We ran r2SCAN meta-GGA on an In atom (neighbours O at 2.02, 2.07, 2.12, 2.19 and 2.35 Å; nearest metal Zn at 3.11 Å; 3.92 Å from the defect) at an O vacancy (charge +1; the missing O was bonded to 1 In, 2 Ga and 1 Zn; nearest metals Ga at 1.9 Å, Ga at 2.1 Å, In at 2.3 Å, Zn at 2.5 Å and Ga at 2.9 Å) in amorphous InGaZnO4 of low density (4.75 g/cm³) (remark: a learned potential made the glass; this form is never the stable one in HSE06) and found that its s-orbital spin population in the atom's PAW sphere is 0.005 electrons, its atomic p spin population (PAW sphere) is 0.001 electrons and its atomic d spin population ρd within the PAW radius is 0.000 electrons.